Q: What does vdW-DF-cx give for orthorhombic HgBaTeS in Cmc2_1?
A: The D_calc is 6.72 g/cm^3 and the energy relative to competing phases is 1 meV per atom.

Task: estimate the DFT (r2SCAN) result for monoclinic Ga3Mg5 in C2/m.
Answer: D_calc 3.45 g/cm^3, energy relative to competing phases 29 meV per atom, cohesive energy per atom 2.26 eV per atom and electronic density of states at the Fermi level N(EF) 0.41 per eV per atom

Task: estimate the DFT (r2SCAN) result for D03 YMg3 in Fm-3m.
Answer: r2SCAN square-wire resistivity ρ (w = 8 nm, T = 300 K) 28.6 μΩ·cm

Q: What does DFT (r2SCAN) give for MnRuAs in P4/nmm?
A: The enthalpy of formation is -0.35 eV per atom.

Q: What does r2SCAN+rVV10 give for LiSbN2 in Pmc21?
A: The D_calc is 5.08 g/cm^3, the energy relative to competing phases is 179 meV per atom and the cohesive energy per atom is 3.59 eV per atom.

Task: estimate the DFT (r2SCAN) result for monoclinic Na3BO3 in P2_1/c.
Answer: D_calc 2.56 g/cm^3 and cohesive energy per atom 4.70 eV per atom

Q: What does r2SCAN+U give for rhombohedral GaCoLa2O6 in R-3 (treated as non-magnetic)?
A: The enthalpy of formation is -2.80 eV per atom.

Task: estimate the DFT (r2SCAN) result for orthorhombic ZrAgCsS3 in Cmcm (remark: without LO-TO splitting).
Answer: highest phonon wavenumber at q = 0 (without LO–TO splitting) 315 cm-1

Task: estimate the DFT (r2SCAN) result for hexagonal TiO in P-62m.
Answer: transport spin polarization (negative if minority spins dominate) 0.0 %, lowest Drude plasma frequency in any crystal direction 1.90 eV, ωp (maximum over directions) 1.97 eV, bulk resistivity times mean free path, ρ0λ 54.1 10⁻¹⁶ Ω m², resistivity–mean free path product along the most favorable axis 52.9 10⁻¹⁶ Ω m² and resistivity–mean free path product along the least favorable axis 56.8 10⁻¹⁶ Ω m²

Task: estimate the DFT (r2SCAN) result for rhombohedral YCaS2 in R-3m.
Answer: enthalpy of formation -2.35 eV per atom

Task: estimate the PBEsol, at 300 K with vibrations result for tetragonal ZnY2Ge2 in P4/mbm.
Answer: atomic volume at 300 K with phonon contributions (PBEsol) 20.75 A^3/atom

Q: What does DFT (r2SCAN) give for hexagonal AlMgLa3Se7 in P6_3?
A: The enthalpy of formation is -1.96 eV per atom.